Simulation summary

* KSrBiI6 (P312): r²SCAN+SOC (remark: doubtful) mean electron mass 1.07 m_e
* FeSeS (Pmn21), +2.25% shear strain between [010] and [001]: r2SCAN (remark: without LO-TO splitting) top optical phonon 410 cm-1